Calculated properties

* Pu2C3-type La2C3: r²SCAN formation energy -0.30 eV/atom
* Ru2GaP in P21: r²SCAN volume 13.7 Å³/atom